Calculated properties

monoclinic HfO2 in P21/c, Se on O's site, on the O site with 4 Hf neighbours at a mean 2.20 Å, net spin 1 μB at charge +5 and 0 μB at charge +4
functional: HISS
remark: it has rearranged away from the named sites; one charge is never the lowest (negative U); an unsure charge correction; the host also self-traps holes; such barriers missed their lab check, and real ones can be far lower
classical hole capture barrier at charge +4 from the configuration coordinate diagram: 0.09 eV
nonradiative hole capture barrier in the Marcus approximation, charge state +4 before capture: 0.09 eV

c-silicon, defect pair of the Li interstitial and a single vacancy (Li_i–V_Si), total magnetic moment 2 μB for q = +1 and 3 μB for q = 0
functional: HSE06
remark: the spin is unsure; one vibration describes it poorly; such barriers missed their lab check, and real ones can be far lower
classical hole capture barrier at charge 0 from the configuration coordinate diagram: 0.00 eV
nonradiative hole capture barrier in the Marcus approximation, charge state 0 before capture: 0.00 eV

hexagonal gallium nitride, Ga monovacancy (V_Ga), total magnetic moment 1 μB for q = -2 and 0 μB for q = -3
functional: HSE06
remark: from an extrapolated curve; such barriers missed their lab check, and real ones can be far lower
classical hole capture barrier at charge -3 from the configuration coordinate diagram: 1.75 eV